At the PET-OMat-S (machine-learned potential) level, Co3CuN (Pm-3m) shows a formation energy of 0.02 eV/atom. At the r2SCAN meta-GGA level, Ba2 S6 Sn1 Ti1 (Fm3̄m, #225) (remark: without LO-TO splitting) shows a highest zone-center phonon frequency of 415 cm-1. According to PET-OMAD-S (machine-learned potential), Au2 In1 Sn1 (R3m, #160) has a shear modulus (Hill average) of 5.03 GPa, a Young's modulus (Hill average) of 14.76 GPa, an elastic constant C11 of 84.08 GPa, an elastic constant C12 of 79.14 GPa, an elastic constant C13 of 72.27 GPa and an elastic constant C33 of 84.79 GPa. At the HSE06 hybrid DFT level, As1 Ga1 H1 Rb1 (P3m1, #156) shows a formation energy of -0.44 eV/atom.